Calculated properties

Y2UO6 (space group Immm, #71) | r2SCAN | n-type DOS effective mass 10 m0 | effective density of states for electrons at T = 300 K 8.1e+20 cm^-3 | energy separation to the next conduction band 0.39 eV | hole mass 1.5 m0 | effective hole mass for density of states calculations 2.5 m0 | VB effective density of states at 300 K 9.8e+19 cm^-3
Bi2(SeO4)(TeO3)2 (space group C2/c, #15) | r2SCAN | n-type DOS effective mass 3.3 m0 | effective density of states for electrons at T = 300 K 1.5e+20 cm^-3 | energy separation to the next conduction band 0.21 eV | hole mass 7.0 m0 | effective hole mass for density of states calculations 9.8 m0 | VB effective density of states at 300 K 7.7e+20 cm^-3
Ba2ErPuO6 (space group C2/m) | r2SCAN | n-type DOS effective mass 33 m0 | effective density of states for electrons at T = 300 K 4.8e+21 cm^-3 | CB1–CB2 separation within the CBM spin channel 0.39 eV | hole mass 8.2 m0 | effective hole mass for density of states calculations 9.2 m0 | VB effective density of states at 300 K 7e+20 cm^-3
ordered BaHf0.5Ti0.5S3 (space group R-3m, #166) | r2SCAN | n-type DOS effective mass 0.28 m0 | effective density of states for electrons at T = 300 K 3.7e+18 cm^-3 | energy separation to the next conduction band 0.46 eV | hole mass 0.76 m0 | effective hole mass for density of states calculations 0.77 m0 | VB effective density of states at 300 K 1.7e+19 cm^-3
BaFe2CmO5 (space group P4/mmm, #123) | r2SCAN+U | n-type DOS effective mass 8.2 m0 | effective density of states for electrons at T = 300 K 5.9e+20 cm^-3 | CB1–CB2 separation within the CBM spin channel 0.46 eV | hole mass 1.7 m0 | effective hole mass for density of states calculations 4.5 m0 | VB effective density of states at 300 K 2.4e+20 cm^-3
LiMnH4P4O14 (space group P-1, #2) | r2SCAN+U+rVV10 | n-type DOS effective mass 17 m0 | effective density of states for electrons at T = 300 K 1.8e+21 cm^-3 | CB1–CB2 separation within the CBM spin channel 1.92 eV | effective hole mass for density of states calculations 20 m0 | VB effective density of states at 300 K 2.2e+21 cm^-3 | valence-band separation Ev1 − Ev2 within the VBM spin channel 0.45 eV
Ag2Mn3Br8 (space group R-3m) | r2SCAN+U+rVV10 | n-type DOS effective mass 0.30 m0 | effective density of states for electrons at T = 300 K 4.1e+18 cm^-3 | CB1–CB2 separation within the CBM spin channel 0.22 eV | hole mass 3.0 m0 | effective hole mass for density of states calculations 4.7 m0 | VB effective density of states at 300 K 2.6e+20 cm^-3
Zn3PI3 (space group Pm) | r2SCAN+rVV10 | n-type DOS effective mass 0.20 m0 | effective density of states for electrons at T = 300 K 2.3e+18 cm^-3 | energy separation to the next conduction band 0.41 eV | hole mass 1.0 m0 | effective hole mass for density of states calculations 1.5 m0 | VB effective density of states at 300 K 4.8e+19 cm^-3
Sr2InRhO5 (space group Cmc21, #36) | r2SCAN | n-type DOS effective mass 0.81 m0 | effective density of states for electrons at T = 300 K 1.8e+19 cm^-3 | energy separation to the next conduction band 0.26 eV | hole mass 5.9 m0 | effective hole mass for density of states calculations 9.3 m0 | VB effective density of states at 300 K 7.2e+20 cm^-3
La2FeInO6 (space group P21/c, #14) | r2SCAN+U | n-type DOS effective mass 14 m0 | effective density of states for electrons at T = 300 K 1.3e+21 cm^-3 | CB1–CB2 separation within the CBM spin channel 0.00 eV | hole mass 1.3 m0 | effective hole mass for density of states calculations 2.5 m0 | VB effective density of states at 300 K 9.9e+19 cm^-3
Rb2NbF6 (space group P-3m1, #164) | r2SCAN | n-type DOS effective mass 27 m0 | effective density of states for electrons at T = 300 K 3.5e+21 cm^-3 | CB1–CB2 separation within the CBM spin channel 0.00 eV | effective hole mass for density of states calculations 25 m0 | VB effective density of states at 300 K 3.1e+21 cm^-3
Fr2NaAcCl6 (space group Fm-3m) | r2SCAN+rVV10 | n-type DOS effective mass 0.37 m0 | effective density of states for electrons at T = 300 K 5.7e+18 cm^-3 | energy separation to the next conduction band 0.54 eV | hole mass 3.0 m0 | effective hole mass for density of states calculations 11 m0 | VB effective density of states at 300 K 9.4e+20 cm^-3
KLi2Bi (space group Pmmn) | r2SCAN+rVV10 | n-type DOS effective mass 0.17 m0 | effective density of states for electrons at T = 300 K 1.8e+18 cm^-3 | energy separation to the next conduction band 0.79 eV | hole mass 0.34 m0 | effective hole mass for density of states calculations 0.74 m0 | VB effective density of states at 300 K 1.6e+19 cm^-3
K6OSe2 (space group P-3m1) | r2SCAN+rVV10 | n-type DOS effective mass 0.35 m0 | effective density of states for electrons at T = 300 K 5.1e+18 cm^-3 | energy separation to the next conduction band 2.29 eV | hole mass 9.3 m0 | effective hole mass for density of states calculations 9.4 m0 | VB effective density of states at 300 K 7.2e+20 cm^-3
C21H14BrFO2S (space group P-1) | r2SCAN+rVV10 | n-type DOS effective mass 12 m0 | effective density of states for electrons at T = 300 K 1e+21 cm^-3 | energy separation to the next conduction band 0.08 eV | hole mass 4.4 m0 | effective hole mass for density of states calculations 4.7 m0 | VB effective density of states at 300 K 2.5e+20 cm^-3
AlCrS3 (space group Pnma, #62) | r2SCAN | n-type DOS effective mass 4.1 m0 | effective density of states for electrons at T = 300 K 2.1e+20 cm^-3 | CB1–CB2 separation within the CBM spin channel 0.00 eV | hole mass 2.5 m0 | effective hole mass for density of states calculations 5.5 m0 | VB effective density of states at 300 K 3.2e+20 cm^-3
Cs2CaMnBr6 (space group P-3m1, #164) | r2SCAN+U+rVV10 | n-type DOS effective mass 5.9 m0 | effective density of states for electrons at T = 300 K 3.6e+20 cm^-3 | CB1–CB2 separation within the CBM spin channel 0.34 eV | hole mass 2.1 m0 | effective hole mass for density of states calculations 4.6 m0 | VB effective density of states at 300 K 2.5e+20 cm^-3
Cs2TmLuO4 (space group P-3m1, #164) | r2SCAN | n-type DOS effective mass 1.2 m0 | effective density of states for electrons at T = 300 K 3.2e+19 cm^-3 | energy separation to the next conduction band 0.29 eV | hole mass 2.8 m0 | effective hole mass for density of states calculations 2.7 m0 | VB effective density of states at 300 K 1.1e+20 cm^-3
Tl2Sc2NpS6 (space group C2/m, #12) | r2SCAN+rVV10 | n-type DOS effective mass 4.4 m0 | effective density of states for electrons at T = 300 K 2.3e+20 cm^-3 | CB1–CB2 separation within the CBM spin channel 0.01 eV | hole mass 2.8 m0 | effective hole mass for density of states calculations 3.7 m0 | VB effective density of states at 300 K 1.8e+20 cm^-3
K3IBrCl (space group P21/m) | r2SCAN+rVV10 | n-type DOS effective mass 0.40 m0 | effective density of states for electrons at T = 300 K 6.3e+18 cm^-3 | energy separation to the next conduction band 1.15 eV | hole mass 1.7 m0 | effective hole mass for density of states calculations 3.8 m0 | VB effective density of states at 300 K 1.8e+20 cm^-3
Sr3(Se2O5)(SeO3)Cl2 (space group Pnma, #62) | r2SCAN | n-type DOS effective mass 5.6 m0 | effective density of states for electrons at T = 300 K 3.3e+20 cm^-3 | energy separation to the next conduction band 0.00 eV | hole mass 6.8 m0 | effective hole mass for density of states calculations 13 m0 | VB effective density of states at 300 K 1.1e+21 cm^-3
BaMn8O16 (space group P2/c, #13) | r2SCAN+U | n-type DOS effective mass 7.5 m0 | effective density of states for electrons at T = 300 K 5.2e+20 cm^-3 | CB1–CB2 separation within the CBM spin channel 0.00 eV | hole mass 15 m0 | effective hole mass for density of states calculations 10 m0 | VB effective density of states at 300 K 8.5e+20 cm^-3
Y4N2Se2S (space group C2/m, #12) | r2SCAN | n-type DOS effective mass 2.2 m0 | effective density of states for electrons at T = 300 K 8.3e+19 cm^-3 | energy separation to the next conduction band 1.24 eV | hole mass 0.93 m0 | effective hole mass for density of states calculations 1.2 m0 | VB effective density of states at 300 K 3.5e+19 cm^-3
Sr4Bi2O (space group I4/mmm, #139) | r2SCAN+rVV10 | n-type DOS effective mass 0.30 m0 | effective density of states for electrons at T = 300 K 4.1e+18 cm^-3 | energy separation to the next conduction band 0.31 eV | hole mass 0.41 m0 | effective hole mass for density of states calculations 0.82 m0 | VB effective density of states at 300 K 1.9e+19 cm^-3
Pb8O5(AsO4)2 (space group C2/m) | r2SCAN | n-type DOS effective mass 0.35 m0 | effective density of states for electrons at T = 300 K 5.2e+18 cm^-3 | energy separation to the next conduction band 0.48 eV | hole mass 4.3 m0 | effective hole mass for density of states calculations 6.7 m0 | VB effective density of states at 300 K 4.4e+20 cm^-3
Li2Ni3RhO8 (space group C2/m, #12) | r2SCAN+U | n-type DOS effective mass 2.2 m0 | effective density of states for electrons at T = 300 K 8.1e+19 cm^-3 | CB1–CB2 separation within the CBM spin channel 0.37 eV | hole mass 2.0 m0 | effective hole mass for density of states calculations 2.7 m0 | VB effective density of states at 300 K 1.1e+20 cm^-3
Rb3Pm(BO3)2 (space group P-3m1, #164) | r2SCAN | n-type DOS effective mass 0.56 m0 | effective density of states for electrons at T = 300 K 1e+19 cm^-3 | energy separation to the next conduction band 1.71 eV | hole mass 2.6 m0 | effective hole mass for density of states calculations 4.2 m0 | VB effective density of states at 300 K 2.2e+20 cm^-3
CaHF (space group F-43m, #216) | r2SCAN | n-type DOS effective mass 10 m0 | effective density of states for electrons at T = 300 K 8.4e+20 cm^-3 | energy separation to the next conduction band 2.70 eV | hole mass 2.5 m0 | effective hole mass for density of states calculations 6.1 m0 | VB effective density of states at 300 K 3.8e+20 cm^-3
K2BaCd2H8 (space group R-3m) | r2SCAN | n-type DOS effective mass 1.8 m0 | effective density of states for electrons at T = 300 K 6e+19 cm^-3 | energy separation to the next conduction band 0.00 eV | hole mass 2.0 m0 | effective hole mass for density of states calculations 8.3 m0 | VB effective density of states at 300 K 6e+20 cm^-3
CdCl2·2H2O (space group C2/m, #12) | r2SCAN+rVV10 | n-type DOS effective mass 0.40 m0 | effective density of states for electrons at T = 300 K 6.4e+18 cm^-3 | energy separation to the next conduction band 2.82 eV | hole mass 1.8 m0 | effective hole mass for density of states calculations 4.6 m0 | VB effective density of states at 300 K 2.5e+20 cm^-3
BaAgPuO5 (space group C2/c, #15) | r2SCAN | n-type DOS effective mass 6.8 m0 | effective density of states for electrons at T = 300 K 4.4e+20 cm^-3 | CB1–CB2 separation within the CBM spin channel 0.05 eV | hole mass 4.1 m0 | effective hole mass for density of states calculations 6.7 m0 | VB effective density of states at 300 K 4.3e+20 cm^-3
Rb2ScPu3O12 (space group C2, #5) | r2SCAN | n-type DOS effective mass 6.3 m0 | effective density of states for electrons at T = 300 K 3.9e+20 cm^-3 | CB1–CB2 separation within the CBM spin channel 0.02 eV | E_CBM(opposite spin) − E_CBM 0.43 eV | hole mass 12 m0 | effective hole mass for density of states calculations 8.7 m0